DFT results

## Mg4RhCu (space group I422, #97), +6.75% shear strain between [110] and [001]
PET-OMat-S (machine-learned potential) results
E_strain: 7.716 meV/atom
shear stress τ: 2.038 GPa

## NbB2 (space group Pmmn), on the lattice of WB2
r2SCAN meta-GGA results
D(E) averaged from about 0.2 eV below to about 0.2 eV above EF: 0.565 states/eV per atom
direction-averaged Drude plasma frequency: 4.718 eV
(ρλ)_avg over directions: 9.402 10⁻¹⁶ Ω m²

## hexagonal-diamond Ge (space group P63/mmc), +1.5% shear strain between [0001] and [11-20]
GFN1-xTB (tight binding) results
E_strain: 0.476 meV/atom
shear stress τ: 0.417 GPa

## V2NiSi (space group P4/mmm, #123)
DFT (PBEsol) results
formation energy from the elements: -0.48 eV atom⁻¹

## In4Sn (space group C2/m), +1.5% biaxial strain in the (001) plane
TM results
remark: doubtful
E_strain: 4.095 meV/atom

## In2AlP2Sb (space group P3m1, #156)
r2SCAN meta-GGA results
lowest zone-center optical phonon frequency (negative if imaginary): 40.63 1/cm

## BaAg2Si2 (space group I4/mmm, #139), +2% biaxial strain in the (110) plane
DFT (PBEsol) results
D(E) averaged from about 0.2 eV below to about 0.2 eV above EF: 0.360 states/eV per atom
E_strain: 7.030 meV/atom
average in-plane stress (tensile positive): 2.643 GPa

## CoNi3Cu8 (space group P-3m1, #164)
EAM (force field) results
incompressibility: 133 GPa

## BaGa2As2 (space group R-3m, #166)
MGGAC results
orientationally averaged effective hole mass (harmonic average): 0.132 mₑ

## molybdenum dinitride (MoN2) (space group P6_3/mmc, #194), at 20 GPa
DFT (PBEsol) results
average volume per atom: 8.8 Å3/atom

## MgZn4S3Te2 (space group Imm2, #44), +2% uniaxial strain along [100], other dimensions held
HSE06 hybrid DFT results
calculated minimum vertical band gap: 2.101 eV

## CrAu2Pd (space group P4/mmm)
HSE06 hybrid DFT results
remark: without LO-TO splitting
highest Γ-point phonon frequency: 201 1/cm

## La2AuNi2 (space group Immm, #71)
r2SCAN meta-GGA results
average volume per atom: 20.9 Å3/atom

## rubidium pentafluoroantimonate (Rb2SbF5) (space group Cmcm, #63)
r2SCAN meta-GGA results
a: 6.401 angstrom
lattice parameter b: 13.67 angstrom
c: 6.819 angstrom
crystal density: 4.315 g/cm³
mean distance to the closest neighbouring atom: 2.248 angstrom
mean separation ⟨d⟩ between rubidium and its 5 closest neighbors: 2.868 angstrom

## YRu2GeSi (space group Fmm2, #42)
r2SCAN meta-GGA results
D(E) averaged from about 0.4 eV below to about 0.4 eV above EF: 0.464 states/eV per atom

## L12 TiPt3 (space group Pm-3m, #221), at 8 GPa
HISS+SOC results
D(E) averaged from about 0.2 eV below to about 0.2 eV above EF: 0.196 states/eV per atom
mean Fermi speed: 3.617 10⁵ m/s

## HfTi2Ga3 (space group P-3m1, #164)
r2SCAN meta-GGA results
crystal density: 8.028 g/cm³
mean distance to the closest neighbouring atom: 2.689 angstrom
a: 4.582 angstrom
c: 5.499 angstrom
average Ga-site bond length (first coordination sphere): 2.987 angstrom

## Cs3Au3P2 (space group R-3m), +2.25% uniaxial strain along [11-20]
DFT (PBEsol) results
average volume per atom: 31.2 Å3/atom

## Cs2GeCl5I (space group I4mm, #107)
r2SCAN+D3(BJ) results
calculated band-gap energy: 1.39 eV

## ScRhZn4 (space group F-43m)
r2SCAN meta-GGA results
average electron effective mass: 1.44 mₑ

## CsZnTlCl4 (space group I4mm, #107)
DFT (PBEsol) results
C44: 0.21 GPa

## Cs2SeN2 (space group R-3m, #166)
MACE-MPA-0 (machine-learned potential) results
remark: doubtful: it relaxed to a cell whose proportions differ from the given one's by over 8%
average volume per atom: 33.9 Å3/atom

## Zr2S3Se (space group P-3m1)
r2SCAN meta-GGA results
average electron effective mass: 0.52 mₑ

## MgLi5 (space group P-62m, #189)
WC results
calculated band-gap energy: 0.00 eV